optB88-vdW gives alpha-Sm in R-3m (remark: 4f moments left out) a spin moment of Sm of 0.00 μB. Measurements on it find an ordered moment of 0.1 μB (rhombohedral, for Sm).